Calculations on CsTi3Bi5 in P6/mmm, #191 with r²SCAN+rVV10 yield a N_3d(E_F) of Ti in states/(eV·Ti atom) of 0.93, a N_6s(E_F) of Bi in states/(eV·Bi atom) of 0.011 and a N_6p(E_F) of Bi in states/(eV·Bi atom) of 0.31.
With r2SCAN meta-GGA, we obtain for Mg5Bi in Pmmn, #59 a N_6s(E_F) of Bi in states/(eV·Bi atom) of 0.024 and a N_6p(E_F) of Bi in states/(eV·Bi atom) of 0.30.